DFT-r2SCAN run on PtHg [P4/n, #85], (0 0 1) slab finished: electron work function = 4.29 eV
DFT-r2SCAN run on La3Ni2B2N3 [I4/mmm] finished: heat of formation = -1.15 eV per atom
DFT-r2SCAN run on Ti3N [P6322] finished: G-modulus = 77 GPa, Young's modulus E = 200 GPa
r²SCAN+U run on Ba2Sr6Ti5Re3O24 [R-3] finished: heat of formation = -3.06 eV per atom